amorphous Si3N4 with 4.3 NH2 and 4.3 NH per nm², MoCl5 adsorbed on a full inhibitor layer of acetylacetone (enol) (bound by Hacac + NH2* → C5H7O2* + NH3; 3.4 per nm²), less one molecule per cell,, 1.16 nm² cell
functional: r²SCAN+rVV10
remark: one patch of a glass that a learned potential made; the slab has a lower form
shortest distance from the molecule's Mo to an inhibitor's O: 2.02 Å
height of the precursor's Mo above the undisturbed layer's top heavy atom: 1.2 Å
net Bader charge of the adsorbed molecule: -0.25 e

amorphous SiO2 film surface with an areal OH density of 4.1/nm², MoF6 adsorbed on a full inhibitor layer of butylphosphonic acid (bound by BuPO3H2 + OH* → PC4H10O3* + H2O; 3.4 per nm²), less one molecule per cell,, 1.45 nm² cell
functional: r²SCAN+rVV10
remark: one patch of a glass that a learned potential made; the slab has a lower form
shortest distance from the molecule's Mo to an inhibitor's O: 2.08 Å
height of the precursor's Mo above the undisturbed layer's top heavy atom: -3.2 Å
net Bader charge of the adsorbed molecule: -0.29 e

bare Pt(111), MoO2Cl2 adsorbed on a full inhibitor layer of ethanol (bound by EtOH → C2H5O* + ½ H2; 4.2 per nm²), 1.67 nm² cell
functional: r²SCAN+rVV10
remark: the reference layer relaxed to a lower form
shortest distance from the molecule's Mo to an inhibitor's O: 2.19 Å
shortest distance from the molecule's O to the surface's Pt: 2.05 Å
height of the precursor's Mo above the undisturbed layer's top heavy atom: 0.7 Å
net Bader charge of the adsorbed molecule: -0.22 e

amorphous Al2O3 film surface with an areal OH density of 7.2/nm², MoOF4 adsorbed on a full inhibitor layer of acetic acid (bound by AcOH + OH* → C2H3O2* + H2O; 5.4 per nm²), less one molecule per cell,, 1.11 nm² cell
functional: r²SCAN+rVV10
remark: a better pose may have been missed; one patch of a glass that a learned potential made; the reference layer relaxed to a lower form; the slab has a lower form
shortest distance from the molecule's Mo to an inhibitor's O: 2.27 Å
height of the precursor's Mo above the undisturbed layer's top heavy atom: 0.7 Å
net Bader charge of the adsorbed molecule: -0.11 e